When Ni on the Y site (NiY) in C-type Y₂O₃ (on Y bonded to 6 O at 2.28 Å on average, magnetization 2 μB per cell at charge -1 and 1 μB per cell at charge -2, not the lowest-energy form at charge -1) is calculated with r2SCAN meta-GGA (remark: one vibration describes it poorly; the host also self-traps holes; from an extrapolated curve; such barriers missed their lab check, and real ones can be far lower), the hole capture barrier Eb (classical, CCD, initial charge state q = -2) is 1.21 eV and the Marcus barrier for hole capture in charge state -2 is 0.59 eV. We ran rev-vdW-DF2 on HCOOH adsorbed on (321)-oriented Mo precovered with ethylbenzene at 1.2 × 10¹⁴ molecules/cm² (1.67 nm² cell, PhEt: ethylbenzene) and found that its nearest-neighbour O_ads–Mo_surf distance is 2.02 Å, its nearest-neighbour C_ads–Mo_surf distance is 2.29 Å, its r_max(O–C), adsorbate-internal bonds is 1.46 Å, its C–H bond distance in the adsorbate is 1.10 Å and its O–H bond distance in the adsorbate is 0.99 Å. When SnS-type Pb₂STe monolayer, PbS side up and PbTe side down (diagonally polarized form, fully relaxed) is calculated with r2SCAN meta-GGA (remark: not checked against measurements), the energy relative to the polar phase is 19.01 meV per 4-atom cell. When a single Au adatom at a close-packed step of Al(100) is calculated with DFT (PBEsol) (remark: the same calculation in r2SCAN+rVV10 missed its lab check on metal adatoms), the Ead at the lower side of the step edge (isolated-atom reference, negative = stable) is -4.529 eV. When the reaction Al(acnac)* + 2 F* → Al vacancy + AlF2(acnac)(g) (acnac = 4-iminopent-2-en-2-olate) at a top Al atom (originally bonded to 3 F and 3 O) on fluorinated α-Al₂O₃ (0001) surface with an F coverage of 10.2 nm⁻² (1.37 nm² supercell with the surface rebuilt) is calculated with RPBE//r2SCAN+rVV10 (remark: not checked against measurements; the surface has many rebuilt forms, and lower ones may exist), the energy change on desorption of the etch product is 2.93 eV. When B on Si's site next to F on O's site in Si2N2O in Cmc21 (charge -1, spin 1/2, about C1 symmetry, nucleus: N with 3 Si at 1.70 to 1.80 Å, 1.8 Å from the atom with the most spin) is calculated with r2SCAN on HSE06 geometries (remark: this charge is never the stable one), the quadrupolar coupling constant CQ for nitrogen-14 is -2.26 MHz and the Voronoi spin population of the atom is 0.014 electrons. When an O atom (bonded to 3 In and 1 Zn at 2.05 to 2.24 Å) in amorphous indium zinc oxide with an atomic In:Zn ratio of 1:2 (undefected host, quenched structure no. 5) is calculated with r2SCAN with semicore states (remark: such values missed their lab check; a learned potential made the glass), the ¹⁷O quadrupolar coupling constant C_Q is 1.20 MHz. We ran HSE06 ΔSCF on r2SCAN+rVV10 geometries on a C atom (bonded to 2 H, O and C) of intact adsorbed EtOH on bare wurtzite ZnO(10-10) surface (adsorbate coverage of 0.75 per nm²) (remark: not checked against measurements) and found that its ΔEB(C 1s) relative to gas-phase ethanol (C bonded to 2 H, O and C) is -0.27 eV. When a pair made of a vacancy on the O sublattice and Be on the Ga site (VO–BeGa) in monoclinic Ga₂O₃ (6 O around the Ga site (mean 2.00 Å) and 3 Ga around the O site (mean 1.87 Å), M = 1 μ_B for charge 0, 0 μ_B for charge -1, charge 0 in its metastable form) is calculated with HISS (remark: one charge is never the lowest (negative U); this method missed its lab check), the (0/-1) thermodynamic transition level above the valence band edge is 3.04 eV and the (0/-1) thermodynamic transition level below the conduction band edge is 2.35 eV. We ran LC-ωPBE-D3(BJ)/SMD//B3LYP-D4 on the Si–Si bond of the Si cluster SiH(SiH₃)F–SiH₃ oxidized by aqueous CH3C(O)OOH in the presence of HF (3 more explicit waters, c(etchant) = 1 mol/L, etchant preassembled, oxidation in multiple steps) (remark: this method missed its lab check) and found that its Gibbs energy of activation at 25 °C taken as the largest increase from the reactants or any preceding minimum is 96.5 kJ/mol and its lg(k/s⁻¹) per bond from Eyring theory at 25 °C and c(preassociated etchant) = 1 mol/L is -4.1. When the second intermediate in the aqueous cleavage of the Si-P bond of SiH2(OH)-PH2 (a cluster model of phosphorus-doped silicon) by water (helped by NH3) (3 further explicit waters, etchant at 1 mol/L, associative path; at this point: with the bond broken and a new group on the center) is calculated with B3LYP-D4/C-PCM, the Si–P_LG distance (LG: leaving group) is 4.104 Å. We ran LAK on r2SCAN geometries on the 6 Ga atoms in amorphous In-Ga-Zn oxide (In:Ga:Zn = 5:1:6) (defect-free, quenched sample 5) (remark: such values missed their lab check; a learned potential made the glass) and found that its all-site mean magnitude of C_Q (eQV_zz/h) for ⁷¹Ga is 15.1 MHz and its average magnitude of C_Q(⁷¹Ga) for the 5 Ga atoms bonded to 4 O is 15.5 MHz. We ran r2SCAN+rVV10 on a shorted capacitor of tetragonal (P4mm) PbTiO3 (001) between Ru(0001) electrodes (11 cation planes thick, ending in TiO2, hcp Ru strained to fit the film, abrupt single-domain model, planes counted from the interface that the polarization points away from) (remark: not checked against measurements) and found that its out-of-plane polar cation–anion displacement in cation layer 7 is 0.33 Å, its out-of-plane polar cation–anion displacement in cation layer 8 is 0.45 Å, its out-of-plane polar cation–anion displacement in cation layer 9 is 0.33 Å, its out-of-plane polar cation–anion displacement in cation layer 10 is 0.42 Å and its out-of-plane polar cation–anion displacement in cation layer 11 is 0.28 Å. We ran RPBE on r2SCAN geometries on Ca migration by the vacancy mechanism in IrSi in Pnma (on Si's site, paired with a vacancy of Si, axes b < a < c) (remark: the same calculation in r2SCAN missed its lab check; the whole cell distorts, so it may depend on the cell's size; may not be converged with the cell's size; an upper bound) and found that its activation energy for diffusion with a frozen-in vacancy concentration is 0.32 eV. We ran HSE06 hybrid DFT on a pair made of a vacancy on the In sublattice and Hf on the In site (VIn–HfIn) in cubic In₂O₃ (charge -1, spin 1/2, on the In site with 6 O at a mean 2.18 Å and the In site with 6 O at a mean 2.19 Å, about C1 symmetry, nucleus: In with 6 O at 2.14 to 2.20 Å, 4.5 Å from the atom with the most spin) (remark: this charge is never the stable one; the isotropic part lacks core polarization) and found that its principal ¹¹⁵In hyperfine coupling constant of smallest magnitude is -19.4 MHz, its ¹¹⁵In A-tensor principal component (middle in magnitude) is -22.6 MHz and its A(¹¹⁵In) principal value (largest in magnitude) is -22.9 MHz. We ran r2SCAN on HSE06 geometries on a pair made of Zn on the Al site and Ca on the Al site (ZnAl–CaAl) in AlN (charge 0, spin 1, about C1 symmetry, nucleus: Al with 4 N at 1.86 to 1.89 Å, 3.99 Å from the atom with the most spin) (remark: the isotropic part lacks core polarization) and found that its isotropic ²⁷Al HFCC is -12.9 MHz and its axial part b of the aluminum-27 hyperfine interaction (A∥ = A_iso + 2b) is 0.24 MHz. We ran HISS on a near-interfacial O vacancy in the am-Al₂O₃/SnO(001) heterostructure (at a depth of 2.7 Å in the SnO from interface 1) (remark: one site in one model; one charge is only metastable; includes a wider rearrangement of the stack; an unsure charge correction; the same calculation in HSE06 missed its lab check) and found that its ε(+2/+1) − E_VBM, SnO is 1.10 eV and its ε(+1/0) − E_VBM, SnO is 2.37 eV. We ran RPBE on rhodium cluster (n = 5) on a bare IrO₂(110) substrate (minimum-energy configuration found, non-reacted with the surface) (remark: the same calculation in r2SCAN+rVV10 missed its lab check; may include a change of the surface itself; the thin slab distorts) and found that its energy required to detach a single atom from the cluster onto the bare surface as an isolated adatom is 1.46 eV. We ran HSE06 on r2SCAN geometries on an O atom (bonded to 3 In; 2.70 Å from the defect) at interstitial H (charge -1; as a hydroxyl; nearest metals Ga at 2.6 Å, In at 2.7 Å, In at 2.9 Å, In at 2.9 Å and Ga at 2.9 Å) in amorphous indium gallium oxide with an atomic In:Ga ratio of 1:1 (remark: such values missed their lab check; a learned potential made the glass; metals trap two of the electrons, and in HSE06 such forms are almost never as stable as charge +1) and found that its ¹⁷O quadrupolar coupling constant C_Q is -4.18 MHz. We ran optB88-vdW on rev-vdW-DF2 geometries on an ordered monolayer of the sulfonic acid C4H10O3S (R-SO3H → RSO3* + ½ H2, R = butyl) on bare Ta(110) (5.21 molecules per nm², 2 per cell) (remark: not checked against measurements) and found that its energy change per molecule on reaction of the gas with the uncoated surface (negative if energy is released) is -2.93 eV. When Nb on the Y site (NbY) in Y₃Al₅O₁₂ garnet is calculated with r2SCAN with HSE06 band edges, the zero-phonon line energy E_ZPL for capture of an electron by the defect with charge +2 is 3.42 eV, the reorganisation energy λ for electron capture by a centre of charge +2 is 0.92 eV, the average phonon energy for electron capture in charge state +2 is 80 meV, the S (Huang–Rhys, lower bound) for e⁻ capture at q = +2 is 11.6, the classical NMP barrier (e⁻ capture, initial charge state +2) is 1.70 eV and the photoluminescence linewidth at 300 K for recombination of a conduction-band electron with the defect in charge state +2 is 0.67 eV. We ran PBEsol ΔSCF on r2SCAN+rVV10 geometries on a surface Ti atom (bonded to 8 Si, and to O of the adsorbate; 0.1 Å above the adsorbate-free surface's top heavy atom; one of 2 alike) beside intact adsorbed Si(OEt)4 on bare (001) surface of C54-TiSi₂ (adsorbate coverage of 0.64 per nm²) (remark: its lab check passed, but had no case like this; the thin slab distorts; the surface is metastable, as it has a lower form) and found that its Ti 2p3/2 core-level shift with respect to the substrate line is 0.78 eV. When CF₂ on a clean Ge(111) slab with a (2×2) adatom–rest-atom structure (non-dissociative adsorption, θ = 0.60 nm⁻²) is calculated with r2SCAN+rVV10 (remark: this method missed its lab check; at best metastable, as a reacted form is lower in r2SCAN+rVV10; a bond of the surface opens), the adsorption energy, defined as E(adsorbate/surface) − E(surface) − E(free adsorbate) is -1.96 eV. We ran PBEsol ΔSCF on r2SCAN geometries on an O atom (bonded to 2 Si at 1.57 to 1.59 Å with an angle of 154°; 2.5 Å from the defect's centre; 3.4 Å into the amorphous SiO2 from the electrode's outer plane) at interstitial O (1.8 Å into the amorphous SiO2 from the electrode's outer plane) in a stack of TiN(001)/a-SiO₂/TiN(001) (+1.7 O/nm²) (remark: atoms' shifts narrowly missed their lab check; one small model of the interface; the oxide's binding energies are probably too high) and found that its O 1s CEBE (zero at EF, scale calibrated to one measured line) is 532.32 eV.